Relaxed structures from a DFT study of interstitial Ni at the threading screw (c-type) dislocation in AlN (P63mc)

They can include metastable forms and reference structures, such as a clean host or a free molecule. Learned potentials proposed many of the starting structures, and made any amorphous part.

The defect in the dipole's cell (Al336N336Ni, charge -2), relaxed in r2SCAN:
673
Lattice="17.0646 -18.8737 2.4891 20.2065 18.8737 -2.4891 0 0 9.9566" pbc="T T T"
N 26.652 11.681 -1.411
N 17.387 11.676 -1.311
N 15.86 14.337 -1.275
N 20.472 11.691 -1.19
N 23.564 11.692 -1.225
N 18.932 14.403 -1.068
Al 14.231 9.908 -1.019
N 22.027 14.4 -1.026
Al 26.675 9.874 -0.873
Al 15.8 7.235 -0.822
Al 25.118 7.184 -0.761
Al 17.356 9.89 -0.755
Al 15.801 12.553 -0.801
N 20.48 17.103 -0.758
Al 23.567 9.884 -0.688
Al 25.128 12.574 -0.664
Al 17.343 4.512 -0.562
Al 23.572 4.483 -0.552
Al 18.901 7.193 -0.649
Al 22.011 7.186 -0.63
Al 20.46 9.886 -0.646
Al 18.909 12.585 -0.601
Al 22.019 12.581 -0.557
Al 20.451 4.497 -0.482
Al 17.354 15.27 -0.461
Al 20.468 15.274 -0.356
N 34.405 1.821 -0.209
N 4.921 4.51 -0.097
Al 1.817 0.886 0.117
Al 4.91 0.886 0.107
N 31.254 1.865 0.142
N 7.984 4.623 0.102
Al 26.535 -0.951 0.154
Al 14.102 -0.914 0.195
Al 35.977 0.885 0.175
N 9.336 2.087 0.181
N 32.861 4.535 0.23
Al 7.949 0.932 0.262
Al 32.813 0.894 0.338
N 9.599 7.218 0.401
Al 15.76 -3.576 0.489
Al 6.46 3.602 0.49
N 11.16 9.91 0.538
N 11.068 -4.503 0.606
N 29.782 -4.511 0.649
Al 29.625 -1.466 0.598
N 11.158 4.518 0.591
Al 11.063 1.509 0.675
N 29.718 4.515 0.668
Al 12.661 -3.526 0.827
Al 7.983 6.361 0.809
N 12.709 7.219 0.76
Al 26.596 -6.342 0.867
Al 28.065 -3.774 0.852
Al 31.331 3.56 0.931
Al 9.451 3.784 0.89
N 28.187 7.195 0.87
N 14.262 9.916 0.883
N 12.868 1.975 1.037
N 26.637 9.878 1.027
N 7.988 -4.488 1.067
N 31.456 -1.912 1.095
N 28.132 1.812 1.113
N 26.593 4.512 1.075
N 14.276 4.566 1.096
N 15.815 7.222 1.078
N 25.076 7.196 1.135
N 17.369 9.902 1.142
N 15.828 12.604 1.092
Al 11.134 -6.29 1.184
N 9.569 -1.739 1.238
Al 11.119 6.322 1.167
N 23.546 9.897 1.212
N 25.103 12.595 1.238
Al 9.575 -8.998 1.322
Al 29.741 -6.267 1.272
N 17.336 4.482 1.338
Al 29.78 6.276 1.281
N 18.899 7.186 1.251
N 21.991 7.186 1.271
Al 12.675 9.021 1.316
N 20.457 9.894 1.254
N 18.925 12.604 1.298
N 22.013 12.6 1.342
N 4.917 -4.478 1.362
N 20.431 4.477 1.419
N 23.528 4.479 1.35
N 17.398 15.311 1.431
Al 9.571 -3.622 1.522
N 6.446 -1.775 1.544
N 25.05 1.778 1.506
Al 28.184 3.626 1.514
Al 28.224 8.973 1.466
Al 14.226 11.72 1.481
N 20.48 15.301 1.542
Al 8.023 -6.306 1.559
Al 31.341 -3.612 1.649
N 15.756 1.757 1.574
N 21.964 1.775 1.644
Al 12.7 3.696 1.558
Al 26.656 6.296 1.619
Al 14.234 6.359 1.575
Al 15.786 9.023 1.626
N 3.373 -1.771 1.692
N 34.42 -1.758 1.703
N 18.861 1.775 1.653
Al 25.108 8.979 1.715
Al 26.661 11.645 1.673
Al 17.331 6.306 1.81
Al 23.554 6.289 1.842
Al 18.897 8.992 1.804
Al 22.006 8.986 1.835
Al 17.35 11.695 1.765
Al 15.787 14.406 1.771
Al 6.48 -3.611 1.931
Al 15.766 3.617 1.911
Al 25.105 3.601 1.914
Al 20.444 6.293 1.903
Al 20.458 11.684 1.887
Al 23.565 11.68 1.853
N 26.433 -0.95 2.009
N 17.277 -0.924 1.978
N 20.382 -0.92 1.952
N 23.452 -0.93 1.953
N 1.815 0.925 2.017
N 4.915 0.932 2.013
Al 29.419 0.901 1.988
Al 18.91 14.38 2.016
Al 3.372 -3.603 2.097
N 14.078 -0.97 2.115
N 7.955 0.945 2.126
Al 26.564 0.877 2.138
N 35.97 0.931 2.069
Al 18.877 3.606 2.062
Al 21.991 3.6 2.061
Al 22.021 14.375 2.052
N 18.853 -3.61 2.244
N 21.962 -3.618 2.247
Al 7.893 -0.882 2.238
N 29.307 -0.812 2.206
Al 10.68 -0.711 2.206
Al 14.125 0.955 2.185
N 18.879 -14.373 2.349
Al 32.738 -0.974 2.332
Al 17.304 0.916 2.325
Al 20.418 0.913 2.341
Al 23.524 0.908 2.301
N 32.785 0.944 2.253
Al 20.481 17.071 2.312
N 15.762 -14.369 2.45
N 20.418 -6.298 2.426
N 15.741 -3.614 2.384
N 25.073 -3.637 2.376
Al 1.817 -0.909 2.405
Al 4.908 -0.91 2.356
Al 35.969 -0.909 2.416
N 10.977 1.006 2.436
N 6.48 3.625 2.396
N 17.321 -11.685 2.526
N 20.429 -11.678 2.491
N 18.871 -8.989 2.52
N 21.976 -8.981 2.547
N 17.312 -6.297 2.487
N 23.532 -6.312 2.512
N 23.523 -11.644 2.606
N 15.769 -8.997 2.637
Al 18.844 -1.779 2.647
Al 21.932 -1.783 2.644
N 14.213 -11.667 2.705
N 25.096 -8.995 2.725
N 14.207 -6.336 2.693
N 12.634 -3.678 2.731
N 28.182 -3.703 2.696
Al 15.727 -1.763 2.721
Al 24.977 -1.791 2.723
Al 3.362 1.783 2.695
N 9.556 3.703 2.749
N 8.027 6.333 2.71
N 26.641 -6.328 2.763
Al 6.443 1.79 2.787
Al 34.395 1.754 2.837
N 31.322 3.712 2.82
Al 17.325 -15.294 2.901
Al 20.428 -15.293 2.872
N 12.646 -8.99 2.892
Al 20.415 -4.479 2.894
Al 27.985 -1.816 2.854
Al 18.879 -12.596 3.045
N 11.085 -11.673 3.002
Al 17.318 -4.477 2.959
Al 23.518 -4.488 2.965
Al 4.911 4.488 2.978
Al 14.218 -15.297 3.075
Al 21.973 -12.583 3.086
Al 20.425 -9.886 3.108
Al 18.876 -7.184 3.066
Al 21.969 -7.176 3.085
N 11.087 -6.303 3.085
Al 9.498 1.858 3.053
N 11.16 6.29 3.068
Al 15.777 -12.597 3.151
Al 17.333 -9.899 3.15
Al 23.514 -9.864 3.219
N 9.538 -8.989 3.22
Al 15.788 -7.204 3.195
N 29.793 -6.238 3.175
Al 14.238 -4.538 3.176
Al 26.618 -4.502 3.237
Al 7.98 4.532 3.233
N 29.737 6.294 3.18
N 12.713 8.986 3.217
Al 14.233 -9.891 3.334
Al 25.069 -7.189 3.26
Al 12.723 -1.958 3.32
Al 32.904 4.537 3.288
Al 12.679 -12.581 3.396
N 9.432 -3.724 3.391
Al 31.379 1.964 3.397
N 28.045 3.738 3.399
N 28.195 8.986 3.365
N 14.274 11.69 3.378
Al 26.638 -9.857 3.468
Al 12.681 -7.206 3.483
N 7.964 -6.33 3.46
N 12.668 3.535 3.456
N 14.248 6.284 3.47
N 26.601 6.336 3.521
Al 9.567 7.209 3.471
N 15.811 8.987 3.524
Al 11.125 -9.902 3.629
Al 28.197 -7.151 3.57
N 31.384 -3.465 3.568
N 25.084 8.997 3.615
Al 11.128 9.911 3.616
N 26.645 11.668 3.573
Al 11.104 -4.519 3.674
Al 29.748 -4.403 3.746
N 29.627 1.492 3.661
Al 11.075 4.513 3.688
Al 29.743 4.466 3.734
N 17.344 6.277 3.71
N 23.529 6.282 3.745
N 18.913 8.975 3.703
N 22.002 8.985 3.736
N 17.392 11.671 3.659
N 15.893 14.356 3.656
Al 9.571 -7.216 3.843
N 6.443 -3.575 3.841
N 10.966 -1.362 3.804
N 15.779 3.571 3.802
N 25.05 3.585 3.824
N 20.441 6.277 3.803
Al 12.664 7.21 3.849
N 20.474 11.689 3.788
N 23.562 11.697 3.753
Al 28.218 7.185 3.94
N 18.949 14.392 3.916
N 3.36 -3.572 3.997
N 26.519 0.868 4.006
N 18.874 3.58 3.96
N 21.966 3.578 3.961
Al 14.228 9.906 3.961
N 22.038 14.4 3.953
N 7.916 -0.863 4.083
N 14.116 0.872 4.099
Al 14.196 4.503 4.15
Al 26.668 9.867 4.109
Al 7.977 -4.599 4.184
Al 9.295 -2.056 4.211
N 17.293 0.882 4.218
N 20.402 0.884 4.241
N 23.486 0.879 4.202
Al 27.966 2.017 4.181
Al 26.603 4.576 4.203
Al 15.776 7.205 4.155
Al 25.091 7.211 4.221
Al 17.349 9.883 4.218
Al 15.815 12.565 4.154
N 20.536 17.104 4.213
N 1.829 -0.874 4.301
N 4.902 -0.874 4.254
N 36.018 -0.862 4.303
N 32.911 -0.836 4.267
Al 12.458 1.78 4.263
Al 18.887 7.19 4.327
Al 21.996 7.192 4.35
Al 20.454 9.886 4.331
Al 23.559 9.893 4.292
Al 25.129 12.577 4.315
Al 4.916 -4.506 4.441
Al 17.31 4.503 4.413
Al 23.534 4.5 4.431
Al 18.913 12.578 4.379
Al 22.019 12.583 4.422
N 18.859 -1.811 4.545
N 21.938 -1.817 4.542
Al 20.429 4.5 4.496
Al 17.38 15.277 4.506
N 15.789 -1.821 4.615
N 24.992 -1.828 4.619
N 3.396 1.813 4.595
Al 15.7 1.812 4.594
Al 25.061 1.808 4.62
Al 20.484 15.275 4.617
N 27.9 -2.021 4.694
Al 6.448 -1.808 4.682
Al 34.443 -1.793 4.729
N 6.531 1.813 4.688
Al 18.851 1.814 4.723
Al 21.965 1.811 4.724
N 34.466 1.832 4.736
N 17.325 -15.261 4.8
N 20.436 -15.261 4.772
N 20.419 -4.504 4.794
Al 3.37 -1.808 4.776
Al 31.352 -1.679 4.761
N 18.882 -12.578 4.945
N 17.317 -4.507 4.858
N 23.532 -4.516 4.865
N 9.711 1.86 4.912
N 4.946 4.5 4.88
N 14.209 -15.261 4.971
N 21.989 -12.57 4.987
N 17.329 -9.897 5.05
N 20.433 -9.885 5.009
N 18.875 -7.197 4.966
N 21.982 -7.192 4.985
Al 20.408 -0.879 5.034
Al 23.479 -0.876 5.05
N 15.768 -12.576 5.051
N 23.539 -9.877 5.118
N 15.785 -7.227 5.094
N 14.261 -4.616 5.072
N 26.653 -4.555 5.129
Al 17.33 -0.876 5.052
Al 26.549 -0.901 5.091
Al 1.835 0.887 5.094
Al 4.947 0.883 5.096
Al 36.008 0.887 5.149
N 8.062 4.52 5.123
Al 17.318 -17.094 5.211
N 14.215 -9.876 5.233
N 25.096 -7.213 5.156
N 12.912 -2.078 5.152
Ni 29.28 -0.963 5.176
Al 14.298 -0.921 5.225
Al 8.139 0.924 5.19
N 31.531 2.038 5.236
N 32.904 4.599 5.187
N 12.664 -12.531 5.288
Al 18.877 -3.577 5.323
Al 21.976 -3.58 5.322
Al 32.948 0.921 5.347
Al 18.879 -14.396 5.427
N 26.67 -9.879 5.367
N 12.65 -7.208 5.384
N 9.61 7.2 5.369
Al 15.775 -14.401 5.527
N 11.094 -9.89 5.529
N 28.241 -7.19 5.468
Al 20.428 -6.277 5.505
Al 15.785 -3.593 5.45
Al 25.081 -3.586 5.454
Al 6.484 3.584 5.485
N 11.155 9.886 5.515
Al 17.334 -11.699 5.604
Al 20.427 -11.687 5.569
Al 18.881 -8.986 5.597
Al 21.974 -8.974 5.628
Al 17.336 -6.286 5.562
Al 23.53 -6.28 5.595
N 11.092 -4.508 5.572
N 29.837 -4.463 5.648
N 11.179 4.512 5.581
N 29.73 4.507 5.638
Al 23.514 -11.666 5.694
Al 15.797 -9.004 5.718
N 9.543 -7.204 5.744
Al 11.189 -1.493 5.652
Al 29.829 1.239 5.683
N 12.706 7.201 5.746
Al 14.24 -11.676 5.781
Al 25.078 -8.983 5.804
Al 14.266 -6.351 5.786
Al 26.63 -6.296 5.836
Al 28.169 -3.533 5.81
Al 9.585 3.538 5.809
Al 8.021 6.302 5.78
N 28.186 7.206 5.841
Al 12.798 -3.773 5.863
N 14.264 9.889 5.86
Al 12.679 -9.003 5.97
N 9.386 -1.964 6.023
N 28.014 1.911 6.002
Al 31.409 3.71 5.96
N 14.265 4.497 6.032
N 26.648 9.899 6.009
Al 11.122 -11.695 6.086
N 7.978 -4.554 6.087
N 26.607 4.537 6.103
N 15.81 7.196 6.051
N 25.078 7.208 6.121
N 17.379 9.87 6.117
N 15.867 12.526 6.054
Al 11.132 -6.309 6.15
Al 29.742 -6.245 6.242
N 12.682 1.751 6.2
Al 11.116 6.299 6.157
Al 29.777 6.285 6.241
N 18.904 7.178 6.228
N 20.462 9.89 6.233
N 23.55 9.903 6.192
N 25.115 12.606 6.214
Al 9.576 -9.003 6.298
N 4.92 -4.472 6.34
N 17.338 4.483 6.316
N 23.534 4.474 6.331
N 21.995 7.184 6.251
Al 12.675 9.003 6.295
N 18.933 12.591 6.28
N 22.021 12.601 6.321
N 20.438 4.475 6.397
Al 28.23 8.983 6.443
Al 14.237 11.689 6.446
N 17.4 15.293 6.415
Al 9.553 -3.682 6.545
N 25.087 1.743 6.521
N 15.805 1.784 6.498
Al 12.68 3.633 6.49
Al 28.205 3.628 6.547
Al 14.229 6.314 6.529
N 20.492 15.301 6.516
Al 8.018 -6.347 6.562
N 31.726 -1.831 6.64
N 34.598 -1.768 6.625
N 6.501 -1.746 6.578
N 18.88 1.777 6.625
N 21.98 1.77 6.626
Al 26.661 6.318 6.615
Al 15.788 9 6.598
Al 31.4 -3.649 6.676
N 3.404 -1.767 6.677
Al 25.115 8.993 6.697
Al 17.373 11.652 6.745
Al 26.684 11.679 6.651
Al 17.335 6.303 6.789
Al 23.56 6.287 6.822
Al 18.906 8.979 6.783
Al 22.012 8.985 6.814
Al 23.576 11.686 6.831
Al 15.861 14.271 6.785
Al 6.489 -3.606 6.91
N 20.416 -0.921 6.934
N 23.514 -0.932 6.944
Al 15.774 3.619 6.888
Al 25.117 3.588 6.891
Al 20.45 6.29 6.882
Al 20.469 11.68 6.866
N 26.679 -0.993 7.016
N 17.326 -0.924 6.957
N 1.846 0.928 6.995
N 4.962 0.934 6.991
Al 18.885 3.606 7.037
Al 21.999 3.596 7.043
Al 18.927 14.373 6.987
Al 22.034 14.376 7.03
N 17.35 -17.056 7.111
Al 3.383 -3.6 7.079
N 14.293 -0.932 7.089
Al 26.724 0.904 7.117
N 36.016 0.937 7.057
N 8.165 0.981 7.111
N 18.87 -3.61 7.224
N 21.976 -3.618 7.222
Al 8.131 -0.945 7.182
Al 30.306 -0.646 7.158
Al 11.563 0.737 7.173
Al 14.354 0.896 7.197
N 32.944 0.949 7.22
N 18.892 -14.373 7.327
Al 4.955 -0.907 7.338
Al 17.344 0.918 7.299
Al 20.438 0.913 7.322
Al 23.553 0.905 7.292
Al 20.506 17.064 7.302
N 15.777 -14.362 7.427
N 20.426 -6.301 7.405
N 15.765 -3.616 7.356
N 25.09 -3.638 7.35
N 11.279 -0.98 7.405
Al 1.857 -0.906 7.386
Al 33.144 -0.879 7.377
Al 36.069 -0.905 7.407
N 6.502 3.622 7.38
N 17.329 -11.682 7.504
N 20.439 -11.683 7.47
N 18.878 -8.991 7.498
N 21.985 -8.99 7.527
N 17.321 -6.3 7.463
N 23.538 -6.31 7.494
N 23.547 -11.677 7.59
N 15.776 -8.99 7.617
Al 18.876 -1.779 7.63
Al 21.973 -1.784 7.622
N 14.227 -11.645 7.68
N 25.099 -9.006 7.701
N 14.222 -6.322 7.687
N 26.65 -6.348 7.725
N 12.692 -3.689 7.721
N 28.217 -3.71 7.705
Al 15.802 -1.781 7.743
Al 25.09 -1.781 7.675
N 29.816 1.109 7.702
Al 3.392 1.786 7.67
Al 6.516 1.773 7.722
N 9.611 3.689 7.714
N 8.039 6.343 7.672
Al 20.443 -15.294 7.849
Al 34.457 1.794 7.849
N 31.348 3.71 7.835
Al 17.337 -15.292 7.878
N 12.649 -8.981 7.87
Al 17.332 -4.483 7.934
Al 20.427 -4.479 7.872
Al 23.528 -4.481 7.945
Al 14.233 -15.283 8.038
Al 18.885 -12.596 8.023
N 11.092 -11.663 7.987
Al 18.882 -7.186 8.044
Al 12.75 -1.842 8.018
Al 4.924 4.482 7.96
Al 15.785 -12.59 8.127
Al 21.984 -12.593 8.068
Al 17.338 -9.896 8.13
Al 20.43 -9.89 8.087
Al 21.976 -7.181 8.063
N 11.091 -6.277 8.051
N 29.781 -6.308 8.142
N 11.163 6.311 8.059
N 29.742 6.295 8.142
Al 23.524 -9.884 8.195
N 9.542 -8.971 8.199
Al 15.798 -7.199 8.182
Al 25.073 -7.198 8.231
Al 14.267 -4.52 8.204
Al 26.618 -4.527 8.172
Al 28.213 -1.933 8.182
Al 31.349 1.872 8.218
Al 8.007 4.547 8.163
N 12.714 8.995 8.194
Al 14.24 -9.877 8.315
Al 9.52 1.969 8.305
Al 32.923 4.527 8.297
N 28.198 8.982 8.343
Al 12.704 -12.544 8.379
Al 26.636 -9.878 8.444
N 9.583 -3.519 8.444
N 28.201 3.564 8.441
N 12.819 3.735 8.359
N 14.289 6.339 8.43
N 14.271 11.685 8.35
Al 12.683 -7.195 8.456
Al 28.186 -7.183 8.55
N 8.004 -6.271 8.457
N 31.457 -3.804 8.522
N 26.642 6.286 8.508
Al 9.568 7.212 8.455
N 15.822 9.004 8.5
Al 11.126 -9.889 8.609
Al 11.145 4.527 8.648
N 25.098 8.983 8.594
Al 11.125 9.904 8.596
Al 11.175 -4.499 8.67
Al 29.765 -4.513 8.721
Al 29.8 4.496 8.73
N 17.358 6.285 8.692
N 23.546 6.27 8.721
N 18.919 8.978 8.684
N 22.008 8.981 8.714
Al 9.588 -7.196 8.834
N 6.473 -3.56 8.801
N 29.937 -1.382 8.755
N 11.28 1.382 8.778
N 15.811 3.584 8.798
N 25.091 3.558 8.783
N 20.453 6.275 8.782
Al 12.681 7.224 8.816
N 18.898 3.579 8.937
N 21.992 3.574 8.941
Al 28.231 7.18 8.927
N 3.379 -3.571 8.977
N 26.714 0.837 9.023
N 14.332 0.876 9.045
Al 8.058 -4.49 9.141
N 8.138 -0.861 9.097
Al 28.437 1.733 9.101
Al 26.683 4.48 9.148
Al 14.277 4.608 9.149
Al 31.603 -2.034 9.195
N 4.959 -0.872 9.231
N 33.041 -0.844 9.216
N 17.352 0.883 9.199
N 20.437 0.883 9.22
N 23.548 0.874 9.185
Al 12.954 2.068 9.181
Al 9.8 -1.768 9.261
N 1.851 -0.877 9.284
N 36.043 -0.876 9.307
Al 4.945 -4.495 9.417
N 18.838 -1.808 9.528
N 21.937 -1.819 9.517
Al 6.555 -1.802 9.597
N 15.708 -1.805 9.644
N 25.003 -1.849 9.559
N 3.369 1.815 9.569
N 6.451 1.83 9.618
Al 15.807 1.818 9.635
Al 25.173 1.786 9.56
N 20.45 -15.259 9.748
Al 3.406 -1.807 9.748
Al 18.893 1.814 9.71
Al 22.009 1.805 9.7
N 17.339 -15.254 9.778
N 17.293 -4.497 9.836
N 20.407 -4.501 9.772
N 23.517 -4.517 9.845
Al 34.482 -1.81 9.77
N 14.23 -15.243 9.942
N 18.884 -12.574 9.923
N 18.864 -7.191 9.945
N 12.525 -1.849 9.878
N 15.773 -12.566 10.027
N 21.992 -12.575 9.967
N 17.322 -9.885 10.029
N 20.429 -9.884 9.987
N 21.973 -7.194 9.962
N 27.904 -2.119 10.016
Al 17.294 -0.874 10.041
Al 20.404 -0.881 10.01
Al 23.493 -0.888 10.011
N 23.532 -9.883 10.092
N 15.759 -7.195 10.079
N 25.075 -7.236 10.13
N 26.579 -4.639 10.064
N 14.18 -4.512 10.094
Al 17.351 -17.084 10.193
N 14.211 -9.869 10.213
N 12.671 -12.537 10.277
N 26.666 -9.882 10.347
Al 18.863 -3.575 10.301
Al 21.966 -3.58 10.302
Al 18.889 -14.391 10.405
N 12.636 -7.196 10.353
Al 25.067 -3.597 10.426
Al 15.789 -14.387 10.504
Al 20.43 -11.686 10.547
N 11.094 -9.884 10.507
N 28.224 -7.202 10.455
Al 17.325 -6.276 10.545
Al 20.421 -6.275 10.483
Al 17.335 -11.69 10.582
Al 18.878 -8.982 10.576
Al 21.971 -8.975 10.604
Al 23.521 -6.284 10.568
Al 23.518 -11.669 10.664
Al 15.786 -8.985 10.697
N 9.545 -7.195 10.731
Al 14.244 -11.672 10.764
Al 25.068 -8.995 10.782
Al 14.225 -6.294 10.758
Al 12.677 -8.989 10.948
Al 11.126 -11.689 11.059
N 17.327 -17.058 12.092
